Formula; Space group; Case; Theory; Remark; Result
Ti2RuNiSb2; I-42d; (1 1 0) slab, thickness t = 6.3 Å; HSE06; -; computed minimum vertical band gap 0.509 eV
ordered InSe0.5S0.5; Imm2; 2D slab, 1-layer slab; HISS; -; "computed minimum vertical band gap 2.988 eV; harmonic average of the effective mass of holes over crystal directions 4.285 m0"
ordered HfS1.5Se0.5; Pm; 2D slab, 1-layer slab; evGW0@r2SCAN; -; computed minimum vertical band gap 2.749 eV
ordered BeSn0.5Si0.5P2; I-4; -; GW (G₀W₀@r2SCAN); -; computed minimum vertical band gap 1.950 eV
AuPS2; Pm; 2D slab, 2-layer slab; HSEsol; -; computed minimum vertical band gap 1.548 eV
Cs2RuO2Cl4; I4/mmm; (1 0 0) slab, thickness t = 3.6 Å; HSE06; -; computed minimum vertical band gap 3.321 eV
ZnPS3; P-1; -; LDA; -; computed minimum vertical band gap 2.843 eV
CdZnS2; Pmc21; (010) surface, 20.6 Å film; LDA; -; computed minimum vertical band gap 1.405 eV
Li2ZnSiS4; I-4; (100) surface, 11.1 Å film; HISS; -; computed minimum vertical band gap 4.606 eV
rhombohedral sodium azide; -; (10-10) slab, thickness t = 8.4 Å; LDA; -; computed minimum vertical band gap 2.094 eV
Mg2CdZnO4; P3m1; -; HSEsol; -; computed minimum vertical band gap 2.165 eV
Rb2SnZn2Te4; C2/m; (0 1 0) slab, thickness t = 4.4 Å; HISS+SOC; -; computed minimum vertical band gap 2.226 eV
BaGaAlTe4; P4/nbm; -; HSE06; -; computed minimum vertical band gap 1.762 eV
CuCoS2; -; slab cut parallel to the (11-20) plane, ~12 Å thick, indexed on the ordered crystal's axes; HSE06; -; computed minimum vertical band gap 1.471 eV
barium nitride hydride (Ba2NH); P-3m1; (11-20) slab, thickness t = 3.9 Å; WC; -; computed minimum vertical band gap 0.939 eV
CeRu4Sn6; I-42m; -; HISS+SOC; doubtful: the gap is so narrow that the bands may be crossed or inverted; computed minimum vertical band gap 0.185 eV